1. HfZr3NbN5 in Imm2, (010) slab, film thickness 6.8 Å: r2SCAN work function φ 2.23 eV
2. Rb3NiO2 in P4_2/mnm: HISS theoretical largest gap near EF 2.954 eV, theoretical electronic gap between occupied and empty levels 2.954 eV, highest spin moment of any atom 0.948 Bohr magnetons
3. Y2Ir6Al3B in P-6m2: PET-OMat-S (machine-learned potential) maximum zone-centre phonon frequency ω_max of the modelled cell 529.3 cm^-1
4. CaPt2Ga2 in P4/nmm, neutral calcium monovacancy, 30 atoms/cell: HSE06 DOS within ~0.4 eV of EF 0.344 states/eV per atom
5. In4HgSeTe2 in P2/m, mercury-site gallium, 1 of 4 replaced: PET-OMat-S (machine-learned potential) substitutional energy 0.31 eV
6. CoGeO3 in C2/c, Ga substituting for Ge, 1 in 8: HSE06 (remark: doubtful: it includes the strain energy of another functional's geometry) substitutional energy 0.80 eV
7. HfNbCS in P-6m2, Ta substituting for Nb, 1 in 8: PBEsol DOS within ~0.4 eV of EF 0.338 states/eV per atom
8. WMoGeSi3 in Cmcm, (010) surface, 11.9 Å film: r2SCAN+D3(BJ)+SOC work function φ 4.54 eV
9. Ba3Mg6Pt3AgAu2 in Fmm2: HSE06 volume 24.5 Å3/atom
10. Ba3Ag8 in Immm: HSE06 DOS within ~0.4 eV of EF 0.334 states/eV per atom
11. Hf3Ti2Se8Te2 in Cm: r2SCAN DOS within ~0.4 eV of EF 0.260 states/eV per atom
12. NbW2Si6 in I4/mmm: PET-OMat-S (machine-learned potential) volume 14.0 Å3/atom